1. β-Si3N4(0001), bare and reconstructed, one impact of a neutral 35 eV Ar atom, normal incidence, aimed at a point 0.1 Å from the middle of the widest gap between the top atoms, trajectory passing 0.24 Å from N 1.7 Å below the top and 1.54 Å from Si 1.9 Å below the top, slab at 0 K: r²SCAN molecular dynamics (remark: one trajectory, not a mean) Ar projectile depth at deepest penetration (from the topmost host atom, positive downward) 1.52 Å, projectile–N distance of closest approach 1.62 Å, projectile–Si distance of closest approach 1.80 Å, max. recoil energy (target Si atoms) 3.26 eV, max. recoil energy (target N atoms) 13.41 eV
2. bare amorphous InGaZnO4, one impact of a neutral 25 eV Ar atom, incident along the normal, on a line that passes 1.57 Å from Ga 1.9 Å below the top and 1.76 Å from O 2.2 Å below the top, slab at 0 K: r²SCAN molecular dynamics (remark: one trajectory, not a mean; a learned potential made the glass) Ar projectile depth at deepest penetration (from the topmost host atom, positive downward) 5.67 Å, projectile–Ga distance of closest approach 1.82 Å, projectile–In distance of closest approach 2.45 Å, projectile–O distance of closest approach 1.88 Å, projectile–Zn distance of closest approach 2.13 Å, max. recoil energy (target O atoms) 4.30 eV
3. bare amorphous Al2O3, one impact of a neutral 15 eV Ar atom, incident along the normal, aimed at a point 0.1 Å from the middle of the widest gap between the top atoms, on a line that passes 0.60 Å from O 1.6 Å below the top and 1.78 Å from Al 1.7 Å below the top, slab at 0 K: r²SCAN molecular dynamics (remark: one trajectory, not a mean; a learned potential made the glass) Ar projectile depth at deepest penetration (from the topmost host atom, positive downward) 1.04 Å, projectile–Al distance of closest approach 2.23 Å, projectile–O distance of closest approach 1.84 Å, max. recoil energy (target Al atoms) 0.70 eV, max. recoil energy (target O atoms) 4.66 eV
4. initially bare Si(100), with buckled dimers (p(2×2)), after adding 10.2 Cl per nm², one impact of a neutral 15 eV Ar atom, incident along the normal, aimed at a point 0.1 Å from the middle of the widest gap between the top atoms, on a line that passes 0.29 Å from Cl 1.1 Å below the top and 0.60 Å from Si 3.0 Å below the top, slab at 0 K: r²SCAN molecular dynamics (remark: one trajectory, not a mean) Ar projectile depth at deepest penetration (from the topmost host atom, positive downward) -0.23 Å, projectile–Cl distance of closest approach 1.79 Å, max. recoil energy (target Si atoms) 4.44 eV, max. recoil energy (target Cl atoms) 7.13 eV
5. clean (110) surface of tungsten, one impact of a neutral 75 eV Ar atom, impacting along the normal, in-plane distances 0.87 Å from the uppermost W and 0.84 Å from an W 2.1 Å below the top, at 0 K: r²SCAN molecular dynamics (remark: one trajectory, not a mean) Ar projectile depth at deepest penetration (from the topmost host atom, positive downward) -0.42 Å, projectile–W distance of closest approach 1.36 Å, max. recoil energy (target W atoms) 17.50 eV